Relaxed structures from a DFT study of these cases:
- a Si vacancy with added H near the interface of SiO2 on Si(001) (model 2)
- a Si vacancy near the interface of SiO2 on Si(001) (model 2)

They can include metastable forms and reference structures, such as a clean host or a free molecule. Learned potentials proposed many of the starting structures, and made any amorphous part.

A periodic cell (H6O84Si166, charge +2), relaxed in r2SCAN:
256
Lattice="12.1738 0 0 0 12.1738 0 0.0833 -0.0539 29.9199" pbc="T T T"
H 12.15 8.221 0.089
Si 9.067 6.952 0.184
Si 7.008 10.759 0.552
Si 4.118 5.281 0.677
O 7.872 7.944 0.688
Si 0.933 0.419 0.831
O 8.616 5.583 0.93
Si 10.055 3.02 1.104
O 3.912 6.833 1.102
Si 11.166 7.769 1.089
H 3.517 1.249 1.169
Si 4.906 1.774 1.236
Si 0.019 4.104 1.226
O 2.043 11.441 1.193
Si 10.902 11.657 1.277
Si 7.321 8.859 1.946
O 2.985 9.119 1.947
Si 6.142 0.067 2.233
Si 8.735 4.612 2.242
Si 1.129 2.347 2.313
Si 4.74 3.78 2.379
Si 9.914 1.161 2.503
Si 12.055 6.082 2.467
Si 3.554 7.67 2.45
Si 10.983 9.664 2.478
Si 2.508 10.585 2.499
Si 6.736 4.291 3.55
Si 5.605 8.019 3.556
Si 7.926 0.675 3.666
Si 2.959 3.023 3.691
Si 1.788 6.685 3.73
Si 9.034 9.205 3.662
Si 4.366 11.516 3.662
Si 10.277 5.479 3.836
Si 11.643 1.83 3.895
Si 0.616 10.246 3.87
Si 6.132 6.136 4.927
Si 3.669 1.185 5.003
Si 7.302 2.498 5.013
Si 2.395 4.849 5.072
Si 9.641 7.364 5.072
Si 4.953 9.73 5.061
Si 8.488 11.013 5.056
Si 10.966 3.675 5.177
Si 1.224 8.448 5.19
Si 0.028 12.13 5.171
Si 4.287 5.492 6.335
Si 5.486 1.846 6.379
Si 9.107 3.057 6.449
Si 7.859 6.707 6.438
Si 3.107 9.109 6.443
Si 1.893 0.584 6.455
Si 0.613 4.284 6.505
Si 11.502 7.899 6.468
Si 6.728 10.367 6.472
Si 10.325 11.566 6.467
Si 4.87 3.674 7.742
Si 6.084 0.03 7.774
Si 9.712 1.237 7.815
Si 1.239 2.421 7.802
Si 8.497 4.886 7.802
Si 12.148 6.101 7.846
Si 3.678 7.278 7.776
Si 7.299 8.52 7.828
Si 10.938 9.742 7.821
Si 2.478 10.935 7.809
Si 3.061 3.06 9.146
Si 7.897 0.623 9.171
Si 11.584 1.803 9.161
Si 6.674 4.262 9.153
Si 10.322 5.467 9.185
Si 1.835 6.718 9.153
Si 5.46 7.915 9.172
Si 9.146 9.088 9.194
Si 0.629 10.332 9.155
Si 4.298 11.587 9.165
Si 3.648 1.227 10.52
Si 7.203 2.43 10.543
Si 10.937 3.628 10.514
Si 2.438 4.89 10.504
Si 6.088 6.097 10.519
Si 1.232 8.53 10.547
Si 4.865 9.756 10.527
Si 8.514 10.951 10.488
Si 12.181 12.144 10.529
Si 9.799 7.287 10.59
Si 9.098 2.954 11.829
Si 1.861 0.557 11.886
Si 0.612 4.259 11.853
Si 4.26 5.497 11.882
Si 7.914 6.729 11.873
Si 3.037 9.188 11.9
Si 6.702 10.392 11.852
Si 10.361 11.456 11.858
Si 5.38 1.869 11.99
Si 11.656 7.865 11.992
Si 1.192 2.407 13.147
Si 8.455 4.814 13.111
Si 9.646 1.078 13.165
Si 3.743 7.373 13.194
Si 7.406 8.633 13.218
Si 5.992 -0.023 13.266
Si 10.991 9.698 13.339
Si 4.677 3.727 13.386
Si 0.157 6.023 13.371
Si 2.418 10.951 13.361
Si 11.532 1.707 14.379
Si 10.287 5.386 14.455
Si 5.576 8.046 14.499
Si 7.848 0.492 14.58
Si 6.68 4.26 14.569
Si 9.17 9.136 14.735
Si 4.246 11.536 14.741
Si 2.722 3.157 14.774
Si 2.155 6.698 14.762
Si 0.587 10.355 14.755
Si 10.899 3.499 15.686
Si 7.377 2.402 15.848
Si 6.325 6.25 15.787
Si 9.415 7.055 15.881
Si 12.116 0.121 15.993
Si 3.579 1.289 15.979
Si 1.177 8.443 16.04
Si 4.866 9.639 16.122
Si 8.48 10.976 16.141
O 7.862 6.634 16.422
Si 0.796 4.162 16.519
Si 3.924 6.168 16.695
O 0.368 5.692 17.021
Si 11.631 7.076 17.049
Si 10.086 0.243 17.22
Si 5.507 2.011 17.18
Si 9.341 2.546 17.175
Si 3.19 8.359 17.331
Si 1.768 0.771 17.371
Si 6.738 10.059 17.553
O 5.283 3.503 17.795
H 2.118 11.78 18.217
O 5.865 0.994 18.392
Si 1.492 2.918 18.378
Si 4.144 4.496 18.389
O 9.15 3.348 18.603
O 11.388 7.403 18.625
O 10.546 9.921 18.671
O 2.91 3.556 18.865
O 3.073 8.59 18.944
Si 5.952 11.685 19.04
Si 10.633 11.448 19.245
O 8.905 7.975 19.301
Si 7.351 8.496 19.35
Si 10.443 8.474 19.388
O 6.33 7.229 19.478
O 0.455 3.07 19.614
O 4.484 11.305 19.61
O 4.76 5.166 19.714
O 12.129 11.741 19.813
Si 8.963 3.122 20.206
O 6.948 11.692 20.311
O 8.141 1.762 20.422
Si 5.383 6.407 20.529
O 9.586 11.685 20.464
Si 2.972 8.356 20.552
H 7.198 9.274 20.593
O 2.364 0.06 20.802
O 10.39 2.925 20.91
O 8.193 4.35 20.916
O 1.485 7.872 20.948
O 11.066 8.704 20.85
Si 8.224 0.246 20.968
O 4.142 7.331 21.017
Si 3.659 11.275 21
Si 0.786 -0.008 21.15
Si 11.981 2.856 21.084
O 3.199 9.762 21.294
O 0.266 1.426 21.654
Si 12.221 7.942 21.698
O 6.239 5.835 21.782
O 11.669 6.436 21.812
O 0.228 3.954 22.168
Si 7.294 4.681 22.236
O 4.582 11.74 22.229
O 0.606 11.092 22.312
H 8.166 0.174 22.428
O 6.565 3.31 22.716
Si 11.997 5.319 22.917
O 0.116 8.7 23.13
O 8.192 5.182 23.497
Si 12.194 10.263 23.552
O 1.093 5.838 23.747
Si 4.571 0.007 23.782
O 4.893 1.58 23.8
O 10.673 10.765 23.793
O 10.766 5.221 23.936
Si 6.075 2.617 24.102
O 3.108 11.878 24.398
Si 9.364 4.772 24.554
O 9.472 3.163 24.718
O 5.683 11.413 24.652
O 8.179 10.636 24.783
O 7.275 1.818 24.861
O 0.92 10.512 24.881
O 3.205 5.214 25
O 5.57 6.376 24.953
O 6.277 8.896 24.967
Si 9.696 11.1 25.038
O 5.491 3.775 25.052
Si 1.625 5.423 25.199
O 9.63 0.538 25.259
Si 6.7 10.401 25.362
Si 8.783 1.907 25.456
Si 4.716 5.108 25.482
Si 2.351 10.975 25.494
O 0.937 4.003 25.628
Si 6.008 7.615 25.892
O 3.262 9.701 25.904
O 9.145 5.484 26.003
O 1.284 6.637 26.222
O 10.285 10.188 26.237
O 2.898 2.465 26.505
O 7.344 7.263 26.734
Si 1.372 2.925 26.764
O 0.432 1.581 26.85
O 2.129 11.774 26.882
O 8.739 2.241 27.039
O 4.823 7.912 26.953
O 6.656 10.55 26.998
H 3.613 2.625 27.13
O 4.705 5.155 27.104
Si 8.253 6.032 27.241
Si 3.698 9.002 27.306
O 12 8.514 27.514
Si 1.074 7.445 27.608
Si 11.113 9.887 27.577
Si 0.887 0.244 27.68
O 7.29 4.818 27.744
O 11.986 11.226 27.869
O 2.403 8.306 27.979
O 5.418 2.925 28.09
Si 5.755 4.52 28.137
O 1.201 3.699 28.162
O 5.482 0.304 28.29
O 4.392 10.066 28.333
Si 5.804 10.877 28.36
O 9.273 0.166 28.52
Si 8.857 1.734 28.549
O 9.134 6.587 28.501
O 0.88 6.287 28.75
O 9.994 9.796 28.78
Si 5.85 1.688 29.052
O 1.274 0.738 29.184
O 7.442 1.825 29.325
Si 1.308 4.806 29.305
O 9.861 2.658 29.421
O 5.48 5.144 29.6
Si 9.381 11.102 29.592
O 2.862 4.782 29.809

A periodic cell (H6O84Si166, charge +3, net moment 1 μB), relaxed in r2SCAN:
256
Lattice="12.1738 0 0 0 12.1738 0 0.0833 -0.0539 29.9199" pbc="T T T"
H 12.136 8.184 0.063
Si 9.062 6.913 0.179
Si 7.021 10.733 0.538
Si 4.137 5.251 0.652
O 7.862 7.896 0.688
Si 0.936 0.404 0.829
O 8.621 5.536 0.919
H 3.526 1.222 1.15
Si 10.082 2.989 1.095
O 3.93 6.803 1.077
Si 11.158 7.735 1.068
Si 4.916 1.747 1.214
Si 0.043 4.078 1.197
O 2.042 11.415 1.166
Si 10.907 11.633 1.272
Si 7.322 8.83 1.929
O 2.988 9.086 1.921
Si 6.149 0.037 2.216
Si 8.745 4.573 2.234
Si 1.138 2.328 2.31
Si 4.752 3.75 2.361
Si 12.063 6.051 2.444
Si 3.561 7.639 2.42
Si 9.919 1.131 2.505
Si 10.978 9.626 2.457
Si 2.511 10.554 2.468
Si 6.746 4.249 3.546
Si 5.607 7.986 3.545
Si 4.365 11.484 3.637
Si 7.927 0.64 3.658
Si 2.975 2.992 3.679
Si 1.796 6.649 3.708
Si 9.028 9.164 3.651
Si 10.294 5.445 3.824
Si 0.615 10.211 3.841
Si 11.651 1.809 3.888
Si 6.137 6.099 4.913
Si 3.677 1.148 4.99
Si 7.304 2.455 5.014
Si 4.945 9.695 5.04
Si 8.489 10.973 5.043
Si 2.4 4.814 5.056
Si 9.64 7.323 5.056
Si 0.034 12.091 5.146
Si 10.974 3.645 5.175
Si 1.222 8.406 5.163
Si 4.291 5.457 6.326
Si 1.894 0.547 6.433
Si 5.483 1.799 6.38
Si 9.109 3.022 6.444
Si 7.857 6.678 6.433
Si 3.096 9.073 6.42
Si 6.715 10.332 6.449
Si 10.333 11.522 6.44
Si 0.623 4.254 6.499
Si 11.504 7.865 6.452
Si 4.878 3.635 7.737
Si 9.73 1.187 7.788
Si 1.248 2.38 7.788
Si 8.498 4.854 7.794
Si 12.15 6.068 7.833
Si 3.675 7.245 7.76
Si 7.291 8.494 7.812
Si 10.939 9.702 7.807
Si 2.472 10.893 7.792
Si 6.079 12.148 7.781
Si 7.912 0.563 9.135
Si 11.586 1.766 9.143
Si 3.064 3.014 9.136
Si 1.832 6.692 9.144
Si 0.63 10.297 9.148
Si 6.673 4.237 9.154
Si 10.322 5.444 9.177
Si 5.45 7.894 9.157
Si 9.136 9.072 9.176
Si 4.277 11.511 9.171
Si 3.657 1.173 10.508
Si 7.279 2.381 10.49
Si 10.944 3.592 10.489
Si 2.442 4.851 10.479
Si 6.084 6.09 10.507
Si 1.224 8.495 10.548
Si 8.519 10.915 10.495
Si 12.175 12.107 10.523
Si 9.771 7.263 10.564
Si 4.836 9.683 10.571
Si 9.118 2.943 11.831
Si 0.611 4.247 11.826
Si 6.693 10.344 11.848
Si 1.87 0.487 11.88
Si 5.467 1.746 11.892
Si 4.248 5.476 11.857
Si 7.902 6.723 11.869
Si 10.354 11.449 11.874
Si 11.617 7.867 11.964
Si 3.002 9.075 11.977
Si 1.198 2.395 13.122
Si 8.481 4.814 13.086
Si 9.693 1.087 13.186
Si 4.913 3.678 13.202
Si 7.361 8.597 13.234
Si 0.051 5.999 13.301
Si 3.639 7.217 13.326
Si 10.96 9.675 13.345
Si 6.035 12.098 13.278
Si 2.4 10.887 13.388
Si 3.137 2.745 14.339
Si 11.57 1.726 14.434
Si 10.244 5.437 14.468
Si 5.519 7.992 14.516
Si 7.881 0.487 14.595
Si 6.749 4.25 14.562
Si 9.124 9.149 14.749
Si 4.264 11.45 14.73
Si 0.564 10.281 14.785
Si 1.933 6.427 14.929
Si 10.953 3.585 15.676
Si 7.441 2.411 15.841
Si 6.311 6.218 15.787
Si 9.352 7.09 15.916
Si 12.122 0.089 16.008
Si 3.683 1.229 15.992
Si 1.066 8.341 16.113
Si 4.858 9.586 16.147
Si 8.496 10.991 16.18
O 7.814 6.627 16.453
Si 0.698 4.56 16.621
Si 3.971 6.124 16.809
Si 5.594 2.017 17.19
Si 9.392 2.613 17.181
Si 10.105 0.296 17.261
Si 1.759 0.879 17.3
Si 11.387 7.213 17.25
Si 3.14 8.333 17.331
O 12.179 5.786 17.451
Si 6.734 10.042 17.561
O 5.318 3.486 17.828
Si 1.493 3.036 18.283
H 2.164 12.015 18.277
O 5.919 0.989 18.391
Si 4.189 4.448 18.48
O 9.128 3.424 18.587
O 11.111 7.631 18.779
O 2.923 3.52 18.88
O 3.079 8.567 18.939
O 10.276 10.1 18.877
Si 6.013 11.682 19.043
Si 10.618 11.617 19.359
O 0.38 3.165 19.451
O 6.24 7.177 19.46
Si 7.141 8.543 19.463
Si 10.245 8.68 19.639
O 4.561 11.309 19.642
O 8.713 8.179 19.72
O 4.78 5.062 19.836
O 12.167 11.767 19.834
Si 8.942 3.205 20.197
O 7.098 11.696 20.242
O 8.025 1.905 20.422
Si 5.349 6.377 20.582
Si 2.949 8.351 20.555
H 6.655 9.31 20.626
O 9.689 12.028 20.62
O 2.425 0.06 20.788
O 10.379 2.897 20.847
O 8.246 4.46 20.935
O 1.433 7.936 20.913
Si 8.209 0.409 21.005
Si 11.978 2.944 20.964
O 4.072 7.276 21.023
O 11.04 8.907 21.012
Si 3.705 11.266 21.015
Si 0.848 0.073 21.146
O 3.228 9.753 21.28
O 0.39 1.563 21.535
O 6.253 5.889 21.831
Si 12.22 8.067 21.753
O 11.608 6.589 21.874
O 0.2 4.102 21.987
Si 7.329 4.74 22.262
O 4.624 11.701 22.254
O 0.64 11.26 22.376
H 8.037 0.336 22.455
O 6.615 3.351 22.71
Si 11.99 5.39 22.873
O 0.256 8.817 23.17
O 8.219 5.225 23.528
Si 0.074 10.374 23.588
O 4.946 1.588 23.743
O 1.113 5.84 23.701
Si 4.617 0.018 23.794
O 10.702 10.799 23.798
O 10.796 5.202 23.918
Si 6.107 2.638 24.082
O 3.156 11.925 24.428
Si 9.399 4.779 24.562
O 9.491 3.17 24.72
O 5.722 11.434 24.677
O 8.208 10.631 24.775
O 7.294 1.837 24.855
O 5.578 6.373 24.935
O 6.296 8.897 24.945
O 0.94 10.63 24.936
O 5.494 3.777 25.031
O 3.211 5.225 24.975
Si 9.717 11.111 25.041
Si 1.628 5.419 25.16
O 9.64 0.546 25.267
Si 6.731 10.394 25.36
Si 8.799 1.917 25.457
Si 4.718 5.108 25.466
Si 2.397 11.031 25.53
O 0.939 3.996 25.579
Si 6.026 7.612 25.867
O 3.279 9.728 25.906
O 9.197 5.487 26.012
O 1.276 6.624 26.191
O 10.309 10.194 26.235
O 2.919 2.504 26.421
Si 1.387 2.923 26.715
O 7.364 7.255 26.705
O 0.455 1.573 26.83
O 4.841 7.911 26.926
O 2.197 11.812 26.933
O 8.749 2.243 27.041
O 6.688 10.52 26.998
H 3.611 2.535 27.09
O 4.71 5.146 27.088
Si 8.267 6.025 27.224
Si 3.717 8.996 27.291
O 12.021 8.505 27.5
Si 1.091 7.43 27.581
Si 11.145 9.882 27.566
Si 0.909 0.252 27.683
O 7.298 4.807 27.708
O 2.423 8.287 27.95
O 12.027 11.214 27.862
O 5.441 2.902 28.064
O 1.227 3.692 28.118
Si 5.766 4.5 28.107
O 5.51 0.283 28.275
O 4.415 10.046 28.332
Si 5.826 10.855 28.349
O 9.285 0.148 28.508
Si 8.87 1.717 28.543
O 9.132 6.569 28.498
O 0.906 6.274 28.73
O 10.025 9.783 28.771
Si 5.869 1.671 29.031
O 1.257 0.761 29.193
O 7.458 1.807 29.326
Si 1.33 4.788 29.27
O 9.883 2.628 29.418
O 5.5 5.111 29.58
Si 9.397 11.081 29.575
O 2.878 4.75 29.793

A periodic cell (H6O84Si166, charge +4), relaxed in r2SCAN:
256
Lattice="12.1738 0 0 0 12.1738 0 0.0833 -0.0539 29.9199" pbc="T T T"
H 12.151 8.198 0.059
Si 9.075 6.909 0.168
Si 7.016 10.737 0.524
Si 4.146 5.264 0.653
O 7.879 7.886 0.701
Si 0.948 0.41 0.813
O 8.646 5.525 0.905
H 3.537 1.234 1.149
Si 10.098 2.989 1.085
O 3.95 6.817 1.085
Si 11.169 7.739 1.054
Si 4.928 1.756 1.206
Si 0.056 4.082 1.184
O 2.047 11.419 1.168
Si 10.912 11.639 1.261
Si 7.33 8.839 1.915
O 2.992 9.094 1.936
Si 6.157 0.042 2.207
Si 8.759 4.575 2.229
Si 1.152 2.334 2.297
Si 4.766 3.759 2.356
Si 12.079 6.056 2.431
Si 3.575 7.649 2.422
Si 10.976 9.626 2.445
Si 9.925 1.129 2.503
Si 2.515 10.565 2.469
Si 6.759 4.26 3.541
Si 5.623 7.995 3.56
Si 4.376 11.496 3.639
Si 7.932 0.645 3.657
Si 2.987 2.998 3.67
Si 1.801 6.651 3.713
Si 9.031 9.172 3.659
Si 10.313 5.451 3.818
Si 0.609 10.224 3.843
Si 11.663 1.823 3.875
Si 6.154 6.106 4.915
Si 3.686 1.159 4.989
Si 7.317 2.468 5.009
Si 9.65 7.324 5.048
Si 4.952 9.705 5.041
Si 8.492 10.981 5.045
Si 2.418 4.816 5.054
Si 0.03 12.101 5.142
Si 10.993 3.655 5.171
Si 1.227 8.412 5.156
Si 4.301 5.468 6.328
Si 1.899 0.565 6.428
Si 5.496 1.818 6.373
Si 9.122 3.036 6.437
Si 7.869 6.69 6.44
Si 3.096 9.087 6.424
Si 10.337 11.538 6.447
Si 0.635 4.267 6.5
Si 11.506 7.875 6.456
Si 6.724 10.345 6.458
Si 4.894 3.648 7.738
Si 6.088 -0.002 7.772
Si 9.738 1.205 7.79
Si 1.261 2.393 7.789
Si 8.521 4.864 7.792
Si 12.168 6.079 7.834
Si 3.684 7.255 7.76
Si 7.303 8.503 7.816
Si 10.941 9.711 7.807
Si 2.47 10.905 7.79
Si 7.92 0.584 9.135
Si 11.595 1.784 9.144
Si 3.074 3.035 9.136
Si 6.688 4.252 9.147
Si 1.839 6.71 9.15
Si 10.334 5.459 9.181
Si 5.457 7.91 9.156
Si 9.147 9.082 9.188
Si 0.632 10.311 9.15
Si 4.287 11.544 9.156
Si 3.662 1.193 10.508
Si 7.287 2.399 10.49
Si 10.964 3.609 10.495
Si 2.455 4.868 10.484
Si 6.103 6.1 10.5
Si 4.85 9.72 10.544
Si 8.523 10.932 10.491
Si 12.181 12.123 10.523
Si 9.799 7.274 10.579
Si 1.23 8.51 10.551
Si 9.125 2.958 11.827
Si 0.621 4.266 11.836
Si 4.265 5.502 11.847
Si 6.701 10.366 11.845
Si 1.873 0.515 11.883
Si 5.469 1.776 11.892
Si 7.912 6.74 11.863
Si 3.024 9.132 11.936
Si 10.361 11.458 11.87
Si 11.644 7.863 11.993
Si 1.201 2.415 13.133
Si 8.496 4.832 13.082
Si 9.694 1.093 13.18
Si 4.905 3.695 13.207
Si 7.381 8.617 13.229
Si 3.689 7.297 13.259
Si 10.97 9.685 13.346
Si 6.032 12.12 13.271
Si 0.119 6 13.359
Si 2.405 10.912 13.381
Si 11.569 1.722 14.434
Si 3.12 2.792 14.377
Si 6.748 4.274 14.55
Si 10.251 5.461 14.465
Si 5.541 8.026 14.502
Si 7.879 0.495 14.591
Si 4.265 11.471 14.729
Si 2.06 6.566 14.833
Si 9.135 9.16 14.75
Si 0.567 10.305 14.78
Si 10.823 3.547 15.654
Si 7.402 2.417 15.827
Si 6.291 6.233 15.778
Si 9.345 7.097 15.92
Si 12.105 0.091 16.018
Si 3.659 1.239 16.007
Si 1.095 8.365 16.089
Si 4.855 9.597 16.143
Si 8.474 10.989 16.178
O 7.803 6.636 16.444
Si 3.9 6.115 16.737
Si 0.431 4.316 16.855
Si 5.569 2.03 17.193
Si 9.317 2.562 17.206
Si 11.421 7.213 17.208
Si 10.081 0.27 17.27
Si 1.762 0.794 17.333
Si 3.148 8.33 17.335
O 12.218 5.769 17.422
Si 6.718 10.048 17.571
O 5.302 3.505 17.82
H 2.166 11.861 18.231
O 5.945 1.005 18.379
Si 1.488 2.887 18.426
Si 4.152 4.468 18.438
O 9.13 3.391 18.611
O 11.197 7.648 18.739
O 2.912 3.508 18.855
O 3.076 8.571 18.939
O 10.262 10.078 18.896
Si 5.99 11.7 19.045
Si 7.177 8.517 19.441
Si 10.586 11.596 19.375
O 6.222 7.192 19.457
O 0.443 3.001 19.643
O 8.744 8.078 19.598
Si 10.261 8.631 19.608
O 4.515 11.378 19.619
O 4.715 5.112 19.788
O 12.135 11.769 19.841
Si 8.925 3.183 20.225
O 7.052 11.693 20.261
O 8 1.889 20.442
Si 5.322 6.391 20.569
Si 2.946 8.376 20.559
H 6.795 9.295 20.635
O 9.65 12.004 20.628
O 2.375 0.086 20.806
O 10.353 2.873 20.892
O 8.229 4.448 20.939
O 1.431 7.97 20.925
Si 8.174 0.391 21.024
O 4.066 7.304 21.038
O 11.001 8.817 21.015
Si 3.679 11.308 21.006
Si 11.939 2.83 21.12
Si 0.803 0.002 21.187
O 3.238 9.785 21.263
O 0.261 1.423 21.713
Si 12.204 8.001 21.75
O 6.221 5.868 21.807
O 11.671 6.486 21.803
O 0.174 3.982 22.138
O 4.607 11.756 22.232
Si 7.303 4.734 22.258
O 0.655 11.076 22.326
H 8.009 0.315 22.475
O 6.593 3.346 22.715
Si 11.991 5.354 22.9
O 0.17 8.706 23.201
O 8.194 5.229 23.522
Si 12.228 10.279 23.585
O 1.113 5.836 23.71
Si 4.598 0.028 23.787
O 4.925 1.599 23.783
O 10.704 10.783 23.786
O 10.771 5.265 23.928
Si 6.102 2.638 24.096
O 3.135 11.904 24.404
Si 9.381 4.795 24.553
O 9.494 3.183 24.695
O 5.708 11.429 24.652
O 8.204 10.648 24.764
O 7.3 1.837 24.852
O 5.58 6.382 24.936
O 6.3 8.901 24.943
O 0.939 10.56 24.915
O 3.218 5.213 24.974
Si 9.718 11.115 25.024
O 5.513 3.785 25.053
O 9.654 0.553 25.241
Si 1.637 5.418 25.165
Si 6.726 10.403 25.342
Si 8.812 1.924 25.436
Si 4.724 5.115 25.468
Si 2.385 11.002 25.506
O 0.943 3.999 25.59
Si 6.028 7.62 25.868
O 3.288 9.717 25.896
O 9.18 5.485 26.01
O 1.293 6.628 26.192
O 10.303 10.201 26.226
O 2.917 2.464 26.427
Si 1.395 2.918 26.715
O 7.363 7.265 26.712
O 0.45 1.577 26.83
O 4.848 7.917 26.935
O 2.174 11.789 26.904
O 8.776 2.248 27.024
O 6.683 10.539 26.983
H 3.629 2.578 27.065
O 4.707 5.16 27.092
Si 8.263 6.031 27.222
Si 3.718 8.999 27.288
O 12.022 8.508 27.493
Si 1.095 7.437 27.576
Si 11.143 9.883 27.552
Si 0.905 0.247 27.667
O 7.3 4.814 27.717
O 12.014 11.22 27.864
O 2.423 8.296 27.954
O 5.433 2.917 28.063
O 1.256 3.69 28.12
Si 5.766 4.513 28.107
O 5.505 0.295 28.271
O 4.411 10.057 28.327
Si 5.818 10.869 28.328
O 9.287 0.151 28.503
Si 8.878 1.723 28.525
O 9.139 6.575 28.491
O 0.904 6.28 28.726
O 10.023 9.78 28.763
Si 5.874 1.683 29.019
O 1.272 0.751 29.178
O 7.465 1.818 29.303
Si 1.34 4.797 29.26
O 9.893 2.624 29.414
O 5.507 5.122 29.583
Si 9.398 11.08 29.558
O 2.88 4.773 29.806
